{"formula": "Mg3Pb4S3Se4", "sg": "R3m", "case": "+1.12% shear strain between [11-20] and [0001]", "xc": "DFT-PBEsol", "E_strained − E_unstrained [meV/atom]": 0.402, "shear stress [GPa]": 0.487}
{"formula": "orthorhombic Rb4O8ICl3", "sg": "Imm2", "case": "-1% [010] uniaxial strain", "xc": "PET-OMAD-S (machine-learned potential)", "E_strained − E_unstrained [meV/atom]": 0.174, "uniaxial stress σ (positive in tension) [GPa]": -0.261}
{"formula": "Ru2RhNi2Ga5", "sg": "R-3m", "case": "-0.5% uniaxial strain along [0001]", "xc": "PET-OMat-S (machine-learned potential)", "E_strained − E_unstrained [meV/atom]": 0.202, "uniaxial stress σ (positive in tension) [GPa]": -0.973}
{"formula": "monoclinic HfNb2MoC4", "sg": "C2/m", "case": "-0.75% [001] uniaxial strain", "xc": "PET-MAD-S 1.6 (machine-learned potential)", "E_strained − E_unstrained [meV/atom]": 0.666, "uniaxial stress σ (positive in tension) [GPa]": -2.542}
{"formula": "orthorhombic AgPS", "sg": "Pnma", "case": "+4.5% [010]/[100] shear strain", "xc": "DFT-r2SCAN", "E_strained − E_unstrained [meV/atom]": 0.638, "shear stress [GPa]": 0.214}
{"formula": "C40 vanadium disilicide", "sg": "P6_222", "case": "+1% [0001] uniaxial strain", "xc": "PET-OMat-S (machine-learned potential)", "E_strained − E_unstrained [meV/atom]": 1.471, "uniaxial stress σ (positive in tension) [GPa]": 3.611}
{"formula": "monoclinic C13H11Br2N2Sb", "sg": "Cm", "case": "(001) biaxial strain, ε = -1%", "xc": "DFT-r2SCAN", "E_strained − E_unstrained [meV/atom]": 0.103, "average in-plane normal stress (+ tensile, − compressive) [GPa]": -0.149}
{"formula": "delafossite LaCuO2", "sg": "R-3m", "case": "-3% biaxial strain in the (11-20) plane", "xc": "DFT-r2SCAN", "E_strained − E_unstrained [meV/atom]": 20.33, "average in-plane normal stress (+ tensile, − compressive) [GPa]": -6.108}
{"formula": "WMoS3Se", "case": "atomically thin sheet, uniaxially strained in-plane by -1%, normal to a shortest lattice vector", "xc": "DFT-r2SCAN", "E_strained − E_unstrained [meV/atom]": 1.265, "uniaxial stress (tension positive) [N/m]": -1.368}
{"formula": "orthorhombic hafnium orthosilicate", "sg": "Cmmm", "case": "(010) biaxial strain, ε = -2.4%", "xc": "DFT-HSE06", "remark": "doubtful: two programs disagree under PBEsol", "E_strained − E_unstrained [meV/atom]": 33.04}
{"formula": "tetragonal CuAlSiTe4", "sg": "I-4", "case": "(001) biaxial strain, ε = -2%", "xc": "DFT-r2SCAN", "E_strained − E_unstrained [meV/atom]": 3.268, "average in-plane normal stress (+ tensile, − compressive) [GPa]": -0.879}
{"formula": "Pb2FeTaO6", "sg": "P4/mmm", "case": "-3.6% biaxial strain in the (110) plane", "xc": "SevenNet-0 (machine-learned potential)", "remark": "not the ground state", "E_strained − E_unstrained [meV/atom]": 28.32, "average in-plane normal stress (+ tensile, − compressive) [GPa]": -10.18}
{"formula": "monoclinic Mg2CdZnO4", "sg": "Pm", "case": "+1.6% [100] uniaxial strain", "xc": "MACE-MPA-0+D3(BJ) (machine-learned potential)", "E_strained − E_unstrained [meV/atom]": 1.138, "uniaxial stress σ (positive in tension) [GPa]": 1.805}
{"formula": "monoclinic Na4Cd4P2BiSb", "sg": "Pm", "case": "+1.12% [100]/[010] shear strain", "xc": "DFT-PBEsol", "E_strained − E_unstrained [meV/atom]": 0.174, "shear stress [GPa]": 0.210}
{"formula": "rhombohedral Al2PAs", "sg": "R3m", "case": "(10-10) biaxial strain, ε = -2.4%", "xc": "DFT (LDA)", "E_strained − E_unstrained [meV/atom]": 12.60, "average in-plane normal stress (+ tensile, − compressive) [GPa]": -4.024}
{"formula": "monoclinic Sb2STe2", "sg": "P2/m", "case": "+2% uniaxial deformation along [010], cell otherwise fixed", "xc": "PET-MAD-S 1.6+D3(BJ) (machine-learned potential)", "E_strained − E_unstrained [meV/atom]": 2.644, "uniaxial stress σ (positive in tension) [GPa]": 1.381}
{"formula": "MnAl", "sg": "Pm-3m", "case": "+0.8% biaxial strain in the (001) plane", "xc": "SevenNet-l3i5 (machine-learned potential)", "E_strained − E_unstrained [meV/atom]": 0.274, "average in-plane normal stress (+ tensile, − compressive) [GPa]": 0.442}
{"formula": "Ta2GaC MAX phase", "case": "+1.5% [1-100] uniaxial strain", "xc": "MACE-MPA-0 (machine-learned potential)", "E_strained − E_unstrained [meV/atom]": 2.650, "uniaxial stress σ (positive in tension) [GPa]": 3.925}
{"formula": "cubic LiBa4Bi3O12", "sg": "Im-3m", "case": "-1% [111] uniaxial strain", "xc": "MACE-MPA-0 (machine-learned potential)", "E_strained − E_unstrained [meV/atom]": 0.619, "uniaxial stress σ (positive in tension) [GPa]": -1.249}
{"formula": "hexagonal yttrium heptatantalate", "sg": "P-6c2", "case": "(0001) biaxial strain, ε = +0.5%", "xc": "DFT-PBEsol", "E_strained − E_unstrained [meV/atom]": 0.849, "average in-plane normal stress (+ tensile, − compressive) [GPa]": 2.193}
{"formula": "3R β-CuCNS", "case": "-3% biaxial strain in (10-10), no Poisson relaxation", "xc": "DFT-r2SCAN", "E_strained − E_unstrained [meV/atom]": 19.12, "average in-plane normal stress (+ tensile, − compressive) [GPa]": -6.106}
{"formula": "monoclinic Ca2Ti2SnO8", "sg": "C2/m", "case": "+3% uniaxial deformation along [001], cell otherwise fixed", "xc": "rigid-ion Morse (force field)", "E_strained − E_unstrained [meV/atom]": 9.509, "uniaxial stress σ (positive in tension) [GPa]": 7.530}
{"formula": "KNbO3", "sg": "P4mm", "case": "+1% biaxial strain in the (110) plane", "xc": "PET-OMAD-S+D3(BJ) (machine-learned potential)", "E_strained − E_unstrained [meV/atom]": 2.009, "average in-plane normal stress (+ tensile, − compressive) [GPa]": 2.503}
{"formula": "PtN2", "sg": "Pa-3", "case": "-1.6% biaxial strain in the (001) plane", "xc": "r2SCAN+D3(BJ)+SOC", "E_strained − E_unstrained [meV/atom]": 13.54, "average in-plane normal stress (+ tensile, − compressive) [GPa]": -15.24}
{"formula": "K2NiF4-type strontium orthotitanate", "case": "+1.5% [110] uniaxial strain", "xc": "PET-OMat-S (machine-learned potential)", "E_strained − E_unstrained [meV/atom]": 1.781, "uniaxial stress σ (positive in tension) [GPa]": 2.707}
{"formula": "orthorhombic ZrIrCo", "sg": "Imma", "case": "-1.5% biaxial strain in (010), no Poisson relaxation", "xc": "PET-OMat-S (machine-learned potential)", "E_strained − E_unstrained [meV/atom]": 10.54, "average in-plane normal stress (+ tensile, − compressive) [GPa]": -7.596}
{"formula": "ScAg2O4", "sg": "I41/a", "case": "-0.75% uniaxial strain along [001]", "xc": "DFT-r2SCAN", "E_strained − E_unstrained [meV/atom]": 0.423, "uniaxial stress σ (positive in tension) [GPa]": -1.510}
{"formula": "orthorhombic Ba2HgAs2", "sg": "Cmc2_1", "case": "(001) biaxial strain, ε = -1.6%", "xc": "DFT-PBEsol", "E_strained − E_unstrained [meV/atom]": 3.785, "average in-plane normal stress (+ tensile, − compressive) [GPa]": -1.184}
{"formula": "tetragonal barium iron tantalate", "sg": "P4/mmm", "case": "(001) biaxial strain, ε = +0.8%", "xc": "PET-OMat-S (machine-learned potential)", "remark": "not the ground state", "E_strained − E_unstrained [meV/atom]": 1.630, "average in-plane normal stress (+ tensile, − compressive) [GPa]": 2.322}
{"formula": "rhombohedral PtAg", "sg": "R-3m", "case": "+1% biaxial strain in (0001), no Poisson relaxation", "xc": "EAM (force field)", "E_strained − E_unstrained [meV/atom]": 3.837, "average in-plane normal stress (+ tensile, − compressive) [GPa]": 3.756}
{"formula": "orthorhombic Ni5In3", "sg": "Cmmm", "case": "+1.6% biaxial strain in (010), no Poisson relaxation", "xc": "SevenNet-l3i5 (machine-learned potential)", "E_strained − E_unstrained [meV/atom]": 6.334, "average in-plane normal stress (+ tensile, − compressive) [GPa]": 4.228}
{"formula": "Sc4N2Te3", "sg": "Pnma", "case": "+3% uniaxial strain along [100]", "xc": "DFT-r2SCAN", "E_strained − E_unstrained [meV/atom]": 5.314, "uniaxial stress σ (positive in tension) [GPa]": 2.459}